Relaxed structures from a DFT study of these cases:
- interstitial F in ZrB2 (P6/mmm)
- a neutral B vacancy in ZrB2 (P6/mmm)
- F trapped at a vacancy of B in ZrB2 (P6/mmm)
- a neutral Zr vacancy in ZrB2 (P6/mmm)
- F trapped at a vacancy of Zr in ZrB2 (P6/mmm)
- F migration by the interstitial mechanism in ZrB2 (P6/mmm)

They can include metastable forms, forms that only their symmetry keeps from distorting, and reference structures, such as a clean host or a free molecule. Many lattices were held, and may come from another functional. Learned potentials proposed many of the starting structures, and made any amorphous part.

A supercell (128 B, 1 F and 64 Zr atoms), relaxed in r2SCAN:
193
Lattice="6.3352 -10.9729 0 -12.6704 0 0 0 0 -14.2039" pbc="T T T"
B -4.74 -10.066 -12.37
B -1.581 -10.057 -12.422
B 1.579 -10.057 -12.422
B 4.738 -10.065 -12.368
B -3.154 -9.146 -12.409
B 0 -9.146 -12.418
B 3.154 -9.146 -12.408
B -6.336 -7.301 -12.368
B -3.154 -7.307 -12.414
B -0.001 -7.312 -12.417
B 3.152 -7.306 -12.414
B -7.924 -6.389 -12.408
B -4.746 -6.389 -12.408
B -1.577 -6.397 -12.416
B 1.577 -6.397 -12.417
B -7.923 -4.569 -12.422
B -4.749 -4.57 -12.421
B -1.582 -4.573 -12.417
B 1.58 -4.573 -12.417
B -9.501 -3.657 -12.418
B -6.335 -3.658 -12.426
B -3.169 -3.657 -12.418
B 0 -3.666 -12.416
B -9.503 -1.832 -12.422
B -6.336 -1.829 -12.427
B -3.169 -1.833 -12.421
B -0.001 -1.845 -12.414
B -11.078 -0.925 -12.409
B -7.919 -0.915 -12.426
B -4.751 -0.915 -12.426
B -1.592 -0.925 -12.408
B -6.336 -9.144 -12.156
Zr -4.742 -8.224 -10.621
Zr -1.576 -8.229 -10.644
Zr 1.574 -8.229 -10.644
Zr 4.741 -8.224 -10.621
Zr -6.336 -5.48 -10.641
Zr -3.163 -5.481 -10.645
Zr 0 -5.487 -10.645
Zr 3.162 -5.479 -10.644
Zr -1.587 -2.751 -10.645
Zr 1.587 -2.751 -10.644
Zr -7.918 -2.743 -10.649
Zr -4.753 -2.742 -10.649
Zr -9.498 -0.003 -10.642
Zr -6.335 -0.001 -10.649
Zr -3.173 -0.003 -10.642
Zr 0 -0.011 -10.621
B -4.751 -10.059 -8.87
B -1.582 -10.059 -8.873
B 1.58 -10.059 -8.874
B 4.749 -10.059 -8.869
B -6.335 -9.145 -8.856
B -3.162 -9.145 -8.87
B 0 -9.147 -8.873
B 3.163 -9.146 -8.869
B -6.336 -7.313 -8.869
B -3.165 -7.313 -8.87
B -0.001 -7.313 -8.872
B 3.163 -7.313 -8.87
B -7.92 -6.396 -8.869
B -4.75 -6.396 -8.87
B -1.582 -6.4 -8.873
B 1.582 -6.4 -8.873
B -7.921 -4.569 -8.874
B -4.751 -4.569 -8.873
B -1.584 -4.572 -8.871
B 1.581 -4.572 -8.872
B -9.501 -3.657 -8.873
B -6.335 -3.655 -8.873
B -3.169 -3.657 -8.873
B 0 -3.66 -8.873
B -9.502 -1.83 -8.873
B -6.336 -1.828 -8.874
B -3.17 -1.831 -8.873
B -0.001 -1.833 -8.87
B -11.083 -0.919 -8.87
B -7.916 -0.917 -8.874
B -4.754 -0.917 -8.873
B -1.587 -0.919 -8.87
Zr -4.748 -8.227 -7.103
Zr -1.583 -8.23 -7.103
Zr 1.582 -8.23 -7.103
Zr 4.747 -8.227 -7.103
Zr -6.335 -5.484 -7.103
Zr -3.168 -5.484 -7.103
Zr 0 -5.487 -7.103
Zr 3.167 -5.485 -7.103
Zr -7.918 -2.743 -7.103
Zr -4.752 -2.743 -7.103
Zr -1.586 -2.745 -7.103
Zr 1.585 -2.744 -7.103
Zr -9.502 -0.001 -7.103
Zr -6.335 -0.001 -7.103
Zr -3.17 -0.002 -7.103
Zr -0.001 -0.005 -7.103
B -4.751 -10.059 -5.335
B -1.582 -10.059 -5.332
B 1.58 -10.059 -5.332
B 4.749 -10.059 -5.336
B -6.335 -9.145 -5.349
B -3.162 -9.145 -5.335
B 0 -9.147 -5.332
B 3.163 -9.146 -5.336
B -6.336 -7.313 -5.336
B -3.165 -7.313 -5.335
B -0.001 -7.313 -5.333
B 3.163 -7.313 -5.335
B -7.92 -6.396 -5.336
B -4.75 -6.396 -5.335
B -1.582 -6.4 -5.332
B 1.582 -6.4 -5.332
B -7.921 -4.569 -5.332
B -4.752 -4.569 -5.332
B -1.584 -4.572 -5.334
B 1.581 -4.572 -5.333
B -9.501 -3.657 -5.332
B -6.335 -3.655 -5.332
B -3.169 -3.657 -5.332
B 0 -3.66 -5.332
B -9.502 -1.83 -5.332
B -6.336 -1.828 -5.332
B -3.17 -1.831 -5.332
B -0.001 -1.833 -5.335
B -11.083 -0.919 -5.335
B -7.916 -0.916 -5.331
B -4.754 -0.917 -5.332
B -1.587 -0.919 -5.335
Zr -4.742 -8.224 -3.585
Zr -1.576 -8.229 -3.561
Zr 1.574 -8.229 -3.561
Zr 4.741 -8.224 -3.584
Zr -6.336 -5.48 -3.564
Zr -3.163 -5.481 -3.56
Zr 0 -5.487 -3.56
Zr 3.162 -5.479 -3.561
Zr -1.587 -2.751 -3.56
Zr 1.587 -2.751 -3.561
Zr -7.918 -2.743 -3.556
Zr -4.753 -2.742 -3.556
Zr -9.498 -0.003 -3.563
Zr -6.335 -0.001 -3.556
Zr -3.173 -0.003 -3.564
Zr 0 -0.011 -3.584
B -6.336 -9.144 -2.049
B -4.74 -10.066 -1.835
B -1.581 -10.057 -1.783
B 1.579 -10.057 -1.783
B 4.738 -10.065 -1.837
B -3.154 -9.146 -1.796
B 0 -9.146 -1.787
B 3.154 -9.146 -1.797
B -6.337 -7.301 -1.837
B -3.154 -7.307 -1.791
B -0.001 -7.312 -1.788
B 3.152 -7.306 -1.791
B -7.924 -6.389 -1.797
B -4.746 -6.389 -1.797
B -1.577 -6.397 -1.789
B 1.577 -6.397 -1.788
B -7.923 -4.569 -1.783
B -4.749 -4.57 -1.784
B -1.582 -4.573 -1.788
B 1.58 -4.573 -1.788
B -9.501 -3.657 -1.787
B -6.335 -3.658 -1.779
B -3.169 -3.657 -1.787
B 0 -3.666 -1.789
B -9.503 -1.832 -1.783
B -6.336 -1.829 -1.778
B -3.169 -1.833 -1.784
B -0.001 -1.845 -1.791
B -11.078 -0.925 -1.796
B -7.919 -0.915 -1.779
B -4.751 -0.915 -1.779
B -1.592 -0.925 -1.797
Zr -3.18 -10.966 -0.001
Zr 3.18 -10.966 -0.001
F -6.34 -9.142 0
Zr -1.559 -8.228 -0.001
Zr 1.556 -8.227 -0.001
Zr -4.6 -8.145 -0.001
Zr 4.597 -8.141 -0.001
Zr -6.335 -5.501 -0.001
Zr -3.154 -5.467 -0.001
Zr -0.001 -5.486 -0.001
Zr 3.151 -5.464 -0.001
Zr -1.594 -2.765 -0.001
Zr 1.595 -2.766 -0.001
Zr -7.916 -2.742 -0.001
Zr -4.755 -2.741 -0.001
Zr 0.002 -0.173 -0.001
Zr -6.335 -0.004 -0.001

A supercell (127 B, 1 F and 64 Zr atoms), relaxed in r2SCAN:
192
Lattice="6.3352 -10.9729 0 -12.6704 0 0 0 0 -14.2039" pbc="T T T"
Zr -3.132 -10.953 -14.184
Zr -0.001 -10.972 -14.197
Zr 3.131 -10.953 -14.183
Zr -4.749 -8.231 -14.202
Zr -1.583 -8.23 -14.195
Zr 1.582 -8.231 -14.197
Zr -6.336 -5.486 -14.202
Zr -3.166 -5.489 -14.202
Zr 0 -5.528 -14.184
B -0.001 -1.829 -12.468
B -4.751 -10.062 -12.434
B -1.582 -10.056 -12.421
B 1.579 -10.056 -12.42
B 4.749 -10.061 -12.434
B -6.336 -9.15 -12.437
B -3.168 -9.139 -12.416
B -0.001 -9.144 -12.414
B 3.167 -9.14 -12.417
B -6.337 -7.315 -12.429
B -3.17 -7.314 -12.423
B -0.002 -7.319 -12.421
B 3.167 -7.315 -12.424
B -7.919 -6.401 -12.427
B -4.752 -6.401 -12.427
B -1.588 -6.404 -12.416
B 1.587 -6.404 -12.416
B -7.921 -4.571 -12.429
B -4.753 -4.572 -12.429
B -1.581 -4.571 -12.434
B 1.579 -4.571 -12.435
B -9.509 -3.655 -12.437
B -6.336 -3.658 -12.427
B -3.163 -3.655 -12.437
B 0 -3.662 -12.433
B -9.507 -1.826 -12.435
B -6.337 -1.83 -12.424
B -3.167 -1.826 -12.434
B -11.084 -0.913 -12.433
B -7.915 -0.917 -12.416
B -4.756 -0.917 -12.417
B -1.588 -0.913 -12.435
Zr -7.918 -8.229 -10.654
Zr -4.754 -8.23 -10.654
Zr -6.336 -5.487 -10.659
Zr -3.169 -5.485 -10.654
Zr 3.167 -5.485 -10.654
Zr -7.921 -2.745 -10.654
Zr -4.752 -2.745 -10.654
Zr -1.583 -2.743 -10.66
Zr 1.582 -2.743 -10.662
Zr -0.001 -0.002 -10.66
Zr -1.585 -8.23 -10.646
Zr 1.583 -8.23 -10.648
Zr -0.001 -5.488 -10.648
Zr -9.503 0.001 -10.648
Zr -6.336 0 -10.648
Zr -3.17 0.001 -10.649
B -4.753 -10.057 -8.882
B -1.586 -10.059 -8.876
B 1.583 -10.059 -8.876
B 4.75 -10.057 -8.882
B -6.336 -9.144 -8.883
B -3.168 -9.145 -8.877
B -0.001 -9.144 -8.872
B 3.168 -9.144 -8.877
B -6.337 -7.314 -8.881
B -3.169 -7.315 -8.88
B -0.001 -7.314 -8.876
B 3.167 -7.315 -8.88
B -7.919 -6.401 -8.881
B -4.753 -6.401 -8.88
B -1.584 -6.401 -8.877
B 1.584 -6.401 -8.876
B -7.921 -4.572 -8.881
B -4.753 -4.572 -8.881
B -1.586 -4.572 -8.882
B 1.583 -4.572 -8.882
B -9.503 -3.658 -8.883
B -6.335 -3.659 -8.881
B -3.168 -3.658 -8.883
B -0.001 -3.658 -8.88
B -9.503 -1.829 -8.882
B -6.337 -1.829 -8.88
B -3.17 -1.829 -8.882
B -0.002 -1.829 -8.889
B -11.088 -0.915 -8.88
B -7.919 -0.915 -8.876
B -4.752 -0.915 -8.877
B -1.584 -0.915 -8.88
Zr 6.335 -10.97 -7.116
Zr -4.752 -8.229 -7.106
Zr -1.585 -8.229 -7.101
Zr 1.584 -8.229 -7.099
Zr 4.75 -8.229 -7.106
Zr -6.336 -5.487 -7.107
Zr -3.169 -5.487 -7.106
Zr -0.001 -5.486 -7.103
Zr 3.168 -5.488 -7.106
Zr -7.918 -2.744 -7.106
Zr -4.754 -2.743 -7.106
Zr -1.587 -2.745 -7.116
Zr 1.586 -2.745 -7.115
Zr -9.504 0 -7.103
Zr -6.336 -0.001 -7.099
Zr -3.168 0 -7.103
B -0.002 -1.828 -5.421
B -4.755 -10.052 -5.324
B -1.587 -10.059 -5.327
B 1.583 -10.059 -5.327
B 4.752 -10.051 -5.324
B -6.335 -9.13 -5.344
B -3.169 -9.143 -5.327
B -0.001 -9.144 -5.325
B 3.167 -9.143 -5.327
B -6.336 -7.308 -5.333
B -3.169 -7.315 -5.33
B -0.002 -7.313 -5.327
B 3.166 -7.316 -5.33
B -7.917 -6.401 -5.331
B -4.753 -6.4 -5.332
B -1.586 -6.402 -5.327
B 1.585 -6.402 -5.327
B -7.914 -4.576 -5.332
B -4.759 -4.576 -5.333
B -1.592 -4.573 -5.324
B 1.59 -4.574 -5.324
B -9.49 -3.665 -5.343
B -6.335 -3.661 -5.331
B -3.18 -3.666 -5.344
B -0.001 -3.647 -5.315
B -9.499 -1.834 -5.324
B -6.336 -1.828 -5.33
B -3.174 -1.834 -5.324
B -11.097 -0.92 -5.315
B -7.918 -0.916 -5.327
B -4.753 -0.916 -5.327
B -1.575 -0.92 -5.314
Zr -0.001 -10.972 -3.55
Zr -6.338 -10.888 -3.563
Zr -1.584 -8.23 -3.552
Zr 1.581 -8.23 -3.55
Zr -11.013 -2.786 -3.565
Zr -1.659 -2.784 -3.563
Zr -4.749 -8.224 -3.548
Zr 4.747 -8.223 -3.547
Zr -6.336 -5.486 -3.55
Zr -3.172 -5.493 -3.548
Zr -0.001 -5.488 -3.537
Zr 3.171 -5.493 -3.548
Zr -7.912 -2.744 -3.548
Zr -4.76 -2.743 -3.547
Zr -9.503 0 -3.537
Zr -3.17 0.001 -3.539
F 0.002 -1.83 -2.827
B -1.576 -10.053 -1.773
B 1.573 -10.053 -1.773
B -4.724 -10.045 -1.764
B 4.721 -10.046 -1.764
B -6.336 -9.136 -1.776
B -3.156 -9.119 -1.769
B -0.001 -9.144 -1.772
B 3.155 -9.119 -1.77
B -6.336 -7.314 -1.771
B -3.162 -7.319 -1.769
B -0.002 -7.325 -1.772
B 3.159 -7.319 -1.769
B -7.919 -6.401 -1.769
B -4.751 -6.402 -1.768
B -1.6 -6.424 -1.769
B 1.598 -6.424 -1.77
B -7.919 -4.573 -1.772
B -4.753 -4.572 -1.771
B -1.582 -4.603 -1.764
B 1.578 -4.602 -1.764
B -9.496 -3.662 -1.774
B -6.335 -3.659 -1.769
B -3.175 -3.662 -1.776
B -9.48 -1.809 -1.764
B -6.337 -1.82 -1.769
B -3.194 -1.809 -1.764
B -7.893 -0.916 -1.77
B -4.78 -0.917 -1.77
B -0.002 -3.875 -1.654
B -10.9 -0.805 -1.654
B -1.773 -0.806 -1.659
Zr 4.748 -8.23 0.001
Zr 3.165 -5.488 0.001
Zr -7.92 -2.741 0.001
Zr -4.753 -2.741 0.001
Zr -1.584 -2.743 -0.027
Zr 1.581 -2.742 -0.029
Zr 0 -0.001 -0.027

A supercell (127 B, 1 F and 64 Zr atoms), relaxed in r2SCAN:
192
Lattice="6.3352 -10.9729 0 -12.6704 0 0 0 0 -14.2039" pbc="T T T"
Zr -3.137 -10.955 -14.159
Zr -0.002 -10.971 -14.198
Zr 6.313 -10.95 -14.184
Zr -4.75 -8.222 -14.196
Zr -1.583 -8.231 -14.196
Zr 1.593 -2.772 -14.185
Zr -7.912 -2.745 -14.196
B -0.004 -1.83 -12.47
B -4.752 -10.058 -12.428
B -1.576 -10.053 -12.41
B 1.582 -10.057 -12.425
B 4.748 -10.06 -12.435
B -6.336 -9.143 -12.428
B -3.165 -9.136 -12.416
B 0.002 -9.143 -12.419
B 3.167 -9.141 -12.426
B -6.339 -7.314 -12.426
B -3.168 -7.312 -12.422
B -0.001 -7.316 -12.426
B 3.166 -7.315 -12.426
B -7.919 -6.401 -12.427
B -4.753 -6.4 -12.424
B -1.586 -6.401 -12.423
B 1.586 -6.403 -12.426
B -7.921 -4.574 -12.427
B -4.753 -4.572 -12.428
B -1.583 -4.572 -12.437
B 1.581 -4.571 -12.436
B -9.503 -3.659 -12.429
B -6.335 -3.66 -12.423
B -3.165 -3.656 -12.44
B -0.004 -3.664 -12.435
B -9.503 -1.829 -12.428
B -6.333 -1.829 -12.423
B -3.168 -1.826 -12.437
B -11.085 -0.914 -12.436
B -7.911 -0.917 -12.416
B -4.753 -0.916 -12.424
B -1.592 -0.915 -12.436
Zr -4.754 -8.231 -10.653
Zr 1.586 -8.227 -10.652
Zr 4.751 -8.229 -10.651
Zr -6.337 -5.487 -10.655
Zr -3.168 -5.484 -10.653
Zr 3.168 -5.486 -10.651
Zr -7.921 -2.744 -10.653
Zr -4.75 -2.745 -10.653
Zr -1.582 -2.742 -10.661
Zr 1.581 -2.744 -10.663
Zr -3.166 -0.002 -10.651
Zr -0.002 -0.002 -10.662
Zr -1.583 -8.227 -10.649
Zr -0.001 -5.483 -10.65
Zr -9.505 -0.001 -10.649
Zr -6.333 -0.001 -10.65
B -4.754 -10.06 -8.878
B -1.585 -10.058 -8.878
B 1.584 -10.057 -8.878
B 4.753 -10.059 -8.878
B -6.336 -9.147 -8.878
B -3.169 -9.143 -8.878
B -0.001 -9.145 -8.878
B 3.169 -9.143 -8.878
B -6.337 -7.315 -8.878
B -3.169 -7.313 -8.878
B -0.001 -7.314 -8.878
B 3.167 -7.315 -8.878
B -7.92 -6.401 -8.878
B -4.751 -6.4 -8.878
B -1.584 -6.399 -8.878
B 1.585 -6.4 -8.878
B -7.921 -4.572 -8.878
B -4.751 -4.571 -8.878
B -1.584 -4.569 -8.878
B 1.583 -4.568 -8.878
B -9.505 -3.657 -8.878
B -6.334 -3.657 -8.878
B -3.165 -3.656 -8.878
B 0 -3.656 -8.878
B -9.506 -1.829 -8.878
B -6.336 -1.83 -8.878
B -3.166 -1.828 -8.878
B -0.001 -1.828 -8.878
B -11.087 -0.915 -8.878
B -7.918 -0.916 -8.878
B -4.75 -0.916 -8.878
B -1.583 -0.915 -8.878
Zr -4.754 -8.231 -7.103
Zr -1.583 -8.227 -7.107
Zr 1.586 -8.227 -7.103
Zr 4.751 -8.229 -7.104
Zr -6.337 -5.487 -7.101
Zr -3.168 -5.484 -7.102
Zr -0.001 -5.483 -7.106
Zr 3.168 -5.486 -7.105
Zr -7.921 -2.744 -7.103
Zr -4.75 -2.745 -7.103
Zr -1.582 -2.742 -7.095
Zr 1.581 -2.744 -7.093
Zr -9.505 -0.001 -7.106
Zr -6.333 -0.001 -7.106
Zr -3.166 -0.002 -7.105
Zr -0.002 -0.002 -7.093
B -4.752 -10.058 -5.328
B -1.576 -10.053 -5.345
B 1.582 -10.057 -5.33
B 4.748 -10.06 -5.321
B -6.336 -9.143 -5.328
B -3.165 -9.136 -5.34
B 0.002 -9.143 -5.336
B 3.167 -9.141 -5.329
B -6.339 -7.314 -5.33
B -3.168 -7.312 -5.334
B -0.001 -7.316 -5.329
B 3.166 -7.315 -5.329
B -7.919 -6.401 -5.328
B -4.753 -6.4 -5.332
B -1.586 -6.401 -5.332
B 1.586 -6.403 -5.329
B -7.921 -4.574 -5.329
B -4.753 -4.572 -5.328
B -1.583 -4.572 -5.319
B 1.581 -4.572 -5.32
B -9.503 -3.659 -5.327
B -6.335 -3.66 -5.332
B -3.165 -3.656 -5.316
B -0.004 -3.664 -5.321
B -9.503 -1.829 -5.327
B -6.333 -1.829 -5.333
B -3.169 -1.826 -5.319
B -0.004 -1.83 -5.285
B -11.085 -0.914 -5.32
B -7.911 -0.917 -5.34
B -4.753 -0.916 -5.332
B -1.592 -0.915 -5.32
Zr -3.137 -10.955 -3.596
Zr -0.002 -10.971 -3.558
Zr 6.313 -10.95 -3.572
Zr -4.75 -8.222 -3.559
Zr -1.583 -8.231 -3.56
Zr 1.582 -8.23 -3.553
Zr -6.337 -5.488 -3.552
Zr -3.171 -5.489 -3.551
Zr 1.593 -2.772 -3.57
Zr -7.912 -2.745 -3.56
Zr -4.756 -2.745 -3.55
Zr 3.145 -10.968 -3.549
Zr 4.752 -8.235 -3.549
Zr -0.006 -5.507 -3.549
Zr 3.163 -5.484 -3.549
Zr -1.595 -2.749 -3.527
B -1.574 -10.051 -1.776
B 1.572 -10.055 -1.776
B 4.725 -10.064 -1.776
B -4.701 -10.007 -1.776
B -6.333 -9.154 -1.776
B -3.155 -9.121 -1.776
B -0.002 -9.145 -1.776
B 3.156 -9.126 -1.776
B -6.337 -7.317 -1.776
B -3.168 -7.318 -1.776
B -0.003 -7.325 -1.776
B 3.158 -7.32 -1.776
B -7.92 -6.402 -1.776
B -4.754 -6.404 -1.776
B -1.605 -6.427 -1.776
B 1.593 -6.42 -1.776
B -7.921 -4.572 -1.776
B -4.756 -4.574 -1.776
B -1.597 -4.613 -1.776
B 1.566 -4.591 -1.776
B -0.031 -3.841 -1.776
B -9.51 -3.652 -1.776
B -6.339 -3.659 -1.776
B -3.18 -3.665 -1.776
B -9.437 -1.811 -1.776
B -6.34 -1.825 -1.776
B -3.213 -1.816 -1.776
F 0.621 -1.459 -1.777
B -7.895 -0.915 -1.776
B -4.786 -0.92 -1.776
B -1.763 -0.848 -1.776
B -10.772 -0.732 -1.776
Zr 3.145 -10.968 -0.003
Zr 1.582 -8.23 0.001
Zr 4.752 -8.235 -0.003
Zr -6.337 -5.488 0
Zr -3.171 -5.489 -0.001
Zr -0.006 -5.507 -0.003
Zr 3.163 -5.484 -0.003
Zr -4.756 -2.745 -0.002
Zr -1.595 -2.749 -0.025

A supercell (128 B, 1 F and 63 Zr atoms), relaxed in r2SCAN:
192
Lattice="6.3352 -10.9729 0 -12.6704 0 0 0 0 -14.2039" pbc="T T T"
Zr -3.22 -10.965 -14.197
Zr -4.769 -8.255 -14.201
Zr -1.571 -2.716 -14.201
Zr 1.55 -2.702 -14.198
F 5.296 -10.374 -13.883
B -4.771 -10.055 -12.42
B -1.593 -10.06 -12.43
B 1.595 -10.069 -12.434
B 4.835 -10.107 -12.373
B 3.194 -9.16 -12.432
B -3.173 -9.147 -12.415
B 0.005 -9.149 -12.434
B -6.317 -7.314 -12.406
B -3.167 -7.319 -12.425
B 0.005 -7.319 -12.435
B 3.182 -7.32 -12.434
B -7.913 -6.408 -12.439
B -4.745 -6.4 -12.422
B -1.58 -6.404 -12.427
B 1.591 -6.403 -12.434
B -7.92 -4.57 -12.431
B -4.749 -4.574 -12.425
B -1.581 -4.571 -12.424
B 1.581 -4.564 -12.43
B -6.335 -3.658 -12.43
B -3.166 -3.664 -12.422
B 0 -3.652 -12.416
B -9.512 -3.649 -12.429
B -9.522 -1.818 -12.418
B -6.338 -1.829 -12.431
B -3.16 -1.845 -12.406
B -0.013 -1.813 -12.42
B -11.117 -0.897 -12.43
B -7.931 -0.912 -12.429
B -4.742 -0.917 -12.44
B -6.251 -9.088 -12.277
B -1.591 -1.016 -12.277
Zr -7.908 -8.226 -10.654
Zr 1.595 -8.236 -10.661
Zr -9.501 -5.487 -10.66
Zr -3.163 -5.489 -10.65
Zr -7.919 -2.744 -10.653
Zr -6.335 -0.002 -10.66
Zr -3.165 -0.012 -10.653
Zr -4.731 -8.216 -10.621
Zr -1.571 -8.232 -10.65
Zr -6.332 -5.481 -10.646
Zr 0.008 -5.497 -10.65
Zr -1.586 -2.768 -10.621
Zr -4.755 -2.749 -10.646
Zr 1.583 -2.742 -10.65
Zr -12.663 -0.004 -10.62
Zr -9.505 0 -10.65
B -4.746 -10.058 -8.87
B -1.58 -10.059 -8.877
B 1.586 -10.06 -8.88
B 4.753 -10.06 -8.878
B -6.331 -9.143 -8.865
B -3.158 -9.145 -8.868
B 0.005 -9.148 -8.878
B 3.17 -9.146 -8.877
B -6.331 -7.314 -8.874
B -3.158 -7.313 -8.868
B 0.004 -7.318 -8.878
B 3.17 -7.316 -8.88
B -7.917 -6.4 -8.877
B -4.747 -6.396 -8.866
B -1.579 -6.404 -8.871
B 1.589 -6.404 -8.878
B -7.92 -4.573 -8.878
B -4.75 -4.573 -8.872
B -1.581 -4.581 -8.868
B 1.586 -4.576 -8.877
B -9.501 -3.659 -8.877
B -6.335 -3.658 -8.876
B -3.17 -3.665 -8.866
B 0.006 -3.666 -8.868
B -9.501 -1.83 -8.877
B -6.335 -1.828 -8.878
B -3.167 -1.833 -8.874
B 0.002 -1.835 -8.87
B -11.08 -0.918 -8.869
B -7.918 -0.916 -8.877
B -4.751 -0.917 -8.877
B -1.583 -0.92 -8.865
Zr -7.919 -8.226 -7.104
Zr -4.749 -8.229 -7.098
Zr -1.579 -8.231 -7.1
Zr 1.585 -8.231 -7.104
Zr -6.335 -5.482 -7.101
Zr -3.165 -5.488 -7.097
Zr 0.003 -5.49 -7.1
Zr 3.167 -5.485 -7.103
Zr -7.919 -2.743 -7.103
Zr -4.755 -2.746 -7.101
Zr -1.584 -2.747 -7.098
Zr 1.586 -2.747 -7.101
Zr -12.668 -0.002 -7.103
Zr -9.499 0 -7.101
Zr -6.337 -0.001 -7.103
Zr -3.172 -0.002 -7.104
B -4.751 -10.057 -5.329
B -1.586 -10.058 -5.326
B 1.576 -10.058 -5.333
B 4.748 -10.057 -5.343
B -6.336 -9.142 -5.333
B -3.165 -9.143 -5.327
B -0.002 -9.145 -5.328
B 3.164 -9.143 -5.332
B -6.334 -7.31 -5.334
B -3.165 -7.314 -5.326
B -0.002 -7.315 -5.324
B 3.163 -7.31 -5.333
B -7.92 -6.396 -5.332
B -4.75 -6.399 -5.326
B -1.583 -6.402 -5.327
B 1.583 -6.399 -5.328
B -7.922 -4.57 -5.328
B -4.751 -4.572 -5.329
B -1.584 -4.575 -5.326
B 1.582 -4.571 -5.326
B -9.504 -3.657 -5.326
B -6.337 -3.657 -5.325
B -3.169 -3.661 -5.326
B 0 -3.661 -5.327
B -9.505 -1.828 -5.326
B -6.339 -1.828 -5.329
B -3.172 -1.833 -5.334
B -0.001 -1.831 -5.329
B -11.086 -0.915 -5.33
B -7.921 -0.914 -5.326
B -4.757 -0.916 -5.332
B -1.586 -0.916 -5.333
Zr -7.924 -8.219 -3.582
Zr -4.753 -8.231 -3.557
Zr -1.583 -8.229 -3.55
Zr 1.579 -8.227 -3.557
Zr -6.336 -5.479 -3.556
Zr 0 -5.488 -3.55
Zr -7.923 -2.741 -3.551
Zr -4.759 -2.747 -3.556
Zr -1.584 -2.741 -3.557
Zr -3.18 -0.002 -3.582
Zr -0.002 0.001 -3.58
Zr -3.173 -10.972 -3.549
Zr -3.168 -5.487 -3.548
Zr 3.163 -5.48 -3.547
Zr 1.58 -2.74 -3.549
Zr -6.343 0 -3.547
B 4.74 -10.052 -1.947
B -4.789 -10.064 -1.765
B -1.598 -10.059 -1.772
B 1.592 -10.066 -1.779
B 3.187 -9.155 -1.801
B -6.341 -9.145 -1.826
B -3.185 -9.148 -1.781
B 0 -9.146 -1.773
B -6.332 -7.319 -1.798
B -3.175 -7.32 -1.774
B 0 -7.316 -1.772
B 3.177 -7.319 -1.779
B -7.917 -6.405 -1.776
B -4.754 -6.406 -1.778
B -1.585 -6.4 -1.774
B 1.585 -6.401 -1.773
B -7.924 -4.565 -1.775
B -4.753 -4.572 -1.776
B -1.584 -4.563 -1.774
B 1.577 -4.559 -1.772
B -6.339 -3.656 -1.773
B -3.165 -3.653 -1.778
B -9.515 -3.646 -1.772
B -0.006 -3.641 -1.781
B -9.528 -1.815 -1.777
B -6.344 -1.829 -1.775
B -3.163 -1.831 -1.798
B -0.014 -1.794 -1.765
B -11.12 -0.895 -1.774
B -7.936 -0.91 -1.772
B -4.747 -0.915 -1.776
B -1.586 -0.909 -1.825
Zr -7.885 -8.237 -0.03
Zr -1.593 -8.234 0
Zr 1.6 -8.239 -0.003
Zr -9.505 -5.48 -0.002
Zr -6.334 -5.492 -0.002
Zr -3.168 -5.487 0.001
Zr -0.001 -5.477 0
Zr -7.931 -2.737 0.001
Zr -4.746 -2.742 -0.002
Zr -6.342 -0.002 -0.002
Zr -3.145 -0.026 -0.03
